Computed values

At the HISS level, an O vacancy in the interfacial region of orthorhombic HfO2(100) on amorphous Al2O3 (within a-Al2O3, 3.9 Å beyond interface 2, first shell of 3 Al) (remark: one site in one model; shallow levels aren't counted; a nearby site is lower; a lower state of another sort isn't counted; includes a wider rearrangement of the stack; a lower structure may be missing) shows a preferred charge state with E_F at the top of the valence band of orthorhombic HfO2 of 2 e and a thermodynamically stable charge state at E_F = E_CBM of orthorhombic HfO2 of 0.00 e.
According to HSE06, a defect pair of fluorine replacing oxygen and interstitial hydrogen in α-quartz GeO2 (charge +1, spin 1/2, about C1 symmetry, nucleus: O with 1 H at 0.99 Å and 2 Ge at 1.83 to 1.94 Å, 1.94 Å from the atom with the most spin) (remark: this charge is never the stable one) has a smallest-magnitude principal value of the ¹⁷O hyperfine tensor of -150 MHz, a ¹⁷O A-tensor eigenvalue of intermediate magnitude of -151 MHz, a ¹⁷O principal hyperfine coupling constant (largest in magnitude) of -188 MHz and a core-polarization contribution to the ¹⁷O isotropic hyperfine coupling constant of 7.13 MHz.
According to PBEsol on HSE06 geometries, a defect pair of fluorine replacing oxygen and a vacancy on the lanthanum sublattice in A-type La2O3 (charge -3, spin 1/2, on the O site with 4 La at a mean 2.39 Å, about Cs symmetry, nucleus: La with 7 O at 2.35 to 2.80 Å, 3.76 Å from the atom with the most spin, mean of 2 alike) (remark: hardly checked against measurements for such a metal; the orbital term is left out, and may be large; the isotropic part lacks core polarization) has a ¹³⁹La isotropic hyperfine coupling constant of -2.75 MHz and a ¹³⁹La dipolar hyperfine term A_dip (A∥ = A_iso + 2A_dip) of 3.88 MHz.
At the r2SCAN with HSE06 band edges level, cadmium replacing yttrium in rhombohedral YOF (under the most favourable growth conditions for the dopant, Δμ_Cd = -1.42 eV and Δμ_Y = -8.27 eV relative to the elemental phases) (remark: the defect may not keep this charge in a larger cell; an unsure finite-size correction; not checked against measurements) shows a ΔE_f(q = -5) with the Fermi energy at the VBM of 29.23 eV.
According to ωB97M-V//ωB97X-D3(BJ), the gas-phase protolysis RhF6 + HCl → RhClF5 + HF (remark: this method missed its lab check on transition metals' reaction enthalpies) has an enthalpy of reaction at 298 K of -51.3 kJ/mol, a free enthalpy of reaction Δ_rG at 100 °C and 1 bar of -60.9 kJ/mol, a free enthalpy of reaction Δ_rG at 200 °C and 1 bar of -63.4 kJ/mol, a free enthalpy of reaction Δ_rG at 300 °C and 1 bar of -65.9 kJ/mol and a free enthalpy of reaction Δ_rG at 400 °C and 1 bar of -68.4 kJ/mol.
According to harmonic transition-state theory on RPBE//rev-vdW-DF2, the reaction Ru(cymene)(tmm)* → Ru(tmm)* + cymene* on Ru(0001) precovered with 7.5 NH per nm² (1.59 nm² cell, cymene: p-cymene, tmm: trimethylenemethane) (remark: the layer has a lower arrangement that the search missed; the path may rise further; only an estimate, as no saddle converged; may be too fast, as any rise to the separated fragments isn't counted; the reactant is unbound in this method, so this means little) has a log10 of the rate constant of the forward reaction in s⁻¹ at 200 °C of 5.7, a log10 of the rate constant of the forward reaction in s⁻¹ at 300 °C of 6.9 and a log10 of the rate constant of the forward reaction in s⁻¹ at 400 °C of 7.7.
According to r2SCAN-D4//ωB97X-D3(BJ), the gas-phase dissociative electron attachment e⁻ + Pt(CO)3(CNMe) → Pt(CO)3⁻ + CNMe (CNMe: methyl isocyanide) (remark: not checked against measurements) has a thermochemical onset at 0 K of -0.61 eV.
At the optB86b-vdW on r2SCAN geometries level, vacancy-mediated rhodium diffusion in HfB2 (space group P6/mmm) (on the Hf sublattice, in a pair with one Hf vacancy) (remark: not checked against measurements; activation energies built on it missed their lab check) shows a migration barrier within the (001) plane of 4.92 eV, an upper limit on the migration energy for diffusion in all three dimensions of 8.48 eV and an energy of the highest solute–vacancy exchange transition state above the lowest-energy solute–vacancy pair of 2.41 eV.
At the optB88-vdW//rev-vdW-DF2 level, cleavage of TiBr4* into TiBr3* + Br* on an Al3Ti(110) slab terminated by Al and pre-covered by 5.7 C2H5 per nm² (1.4 nm² surface supercell) (remark: the same calculation in rev-vdW-DF2 missed its lab check on clean surfaces' barriers; the barrier may be too high, as the path starts above the reactants' lowest state; the program warned about an electronic state; the layer rearranges into a higher form than its reference, and a lower one may exist; only an estimate, as no saddle converged; it binds differently on the clean surface; the clean surface's value is doubtful) shows a change in apparent activation energy relative to the clean surface, both measured from the gas phase of 2.66 eV.
At the rev-vdW-DF2 level, the band of the N-H stretch of NH bonded to Al and Hf (one mode per cell) at the reacting site after the step N-H* + N-Hf(NH2)3* → (N)2Hf(NH2)2* + NH3 (earlier: HfCl4 binds at N-H and loses Cl as HCl, then NH3 replaces the grafted group's Cl with NH2, releasing HCl (three times)) on AlN(10-10) fully covered with Al–NH2 and N–H groups (one adsorbate per top-layer Al or N) (0.9 nm² supercell) (remark: the product may have lower forms) shows an average length of the stretching bonds of 1.022 Å.
At the PBEsol on HSE06 geometries level, a substitutional osmium atom in cubic diamond (C) (charge +1, spin 1/2, about D2d symmetry, nucleus: Os with 12 C at 1.83 to 2.59 Å, part of the defect and with the most spin) (remark: transition-metal guests' couplings missed their lab check; not a gapped ground state in this method; the orbital term is left out, and may be large; the isotropic part lacks core polarization) shows a b(¹⁸⁹Os) (with A∥ = a + 2b) of 52.5 MHz.
According to PBE0-D3(BJ)/SMD//B3LYP-D4, Si–C bond breaking by F⁻ in aqueous solution for SiF3–CF3, a cluster model of an unexposed or plasma-treated low-k dielectric film (3 extra explicit H2O, [etchant] = 1 M, associative pathway) (remark: this method missed its lab check) has a ΔG‡ at 25 °C (maximum rise in G from the reactants or any prior minimum) of 114.3 kJ/mol and a base-10 logarithm of the per-bond Eyring rate in s⁻¹ at 25 °C and an etchant concentration of 1 mol L⁻¹ of -7.2.
At the r2SCAN+rVV10 level, the reaction Si-H* + AlCl3 → Si-AlCl2* + HCl (ligand exchange on a hydrogen-ended surface) on Si0.5Ge0.5(100)-(2×1) slab whose dimer atoms each carry one H (surface cell area 1.22 nm²) (remark: not checked against measurements; one random arrangement of the alloy) shows a transition-state energy relative to the adsorbed state of 1.46 eV, a TS energy vs. separated reactants of 0.69 eV, a reverse reaction barrier relative to the adsorbed product state of 0.29 eV and a max(E_j − E_i) over all states i and later states j of the reaction path, including the desorbed state of 1.74 eV.
At the r2SCAN+rVV10 level, antipolar o-HfO2 (Pbca) with 3.12% of cation sites occupied by Ca and 3.12% by W (zero stress, one Hf30CaWO64 special quasirandom structure (SQS)) (remark: not checked against measurements) shows a ΔE vs. Pca2_1 of -20.4 meV per formula unit.
According to harmonic transition-state theory on optB88-vdW//rev-vdW-DF2, the reaction Ta(NH)I3* + H* → Ta(NH)I2* + HI* on N-terminated ε-TaN(10-11) (remark: the same calculation in rev-vdW-DF2 missed its lab check on barriers; the barrier may be far too high, as the path may not begin at the reactant's lowest pose) has a 300 °C reverse rate constant per site at unit coverages, log10(k/s⁻¹) of -3.9.
At the HSE06 on r2SCAN geometries level, a Ga atom (bonded to 4 O; 3.25 Å from the defect) at an O vacancy (charge +2; the missing O was bonded to 1 Ga and 3 Zn; nearest metals Ga at 2.0 Å, Zn at 2.1 Å, Zn at 2.6 Å, Zn at 2.7 Å and Ga at 3.2 Å) in amorphous gallium-zinc oxide (1:5 Ga:Zn) (remark: such values missed their lab check; a learned potential made the glass) shows a ⁷¹Ga C_Q of 28.4 MHz.